Compound  System  Functional  Remark  Nearest-neighbour Si_ads–Rh_surf distance [angstrom]  Nearest-neighbour H_ads–Rh_surf distance [angstrom]  Longest Cl-Si bond length in the adsorbate [angstrom]  Si–H bond length in the adsorbate [angstrom]
SiHCl2 adsorbed on Si-terminated MnP-type RhSi(011) (axes b < a < c) precovered with 4.4 CH2CHCH2 per nm²  1.58 nm² of surface per periodic cell  rev-vdW-DF2  the layer rearranges into a higher form than its reference, and a lower one may exist  2.31  1.75  2.15  1.69